Calculated properties

GaIn<sub>5</sub>N<sub>6</sub> (P31m) was studied in revTPSS (remark: doubtful: it includes the strain energy of another functional's geometry), where its formation energy from the elements equals 0.03 eV atom⁻¹. Within PBEsol+D3(BJ), Ba<sub>2</sub>BiGaO<sub>6</sub> (Fm-3m) (remark: doubtful: it includes the strain energy of another functional's geometry) is found to have a formation energy from the elements of -2.13 eV atom⁻¹.